First-principles data

r²SCAN+rVV10 gives a neutral P atom on N's site in clean AlN(000-1)-(2×2) surface with Al adatoms (A = 1.00 nm² per surface cell) a mean length of the P atom's bonds to the host (in the top atomic layer (a site that bears an adatom)) of 2.35 Å, an average P–host bond length at a threefold site of the top atomic layer of 2.25 Å, a ⟨d(P–host)⟩ for P in atomic layer 3 of 2.26 Å and an average P bond length to host neighbours, 5th atomic layer of 2.19 Å.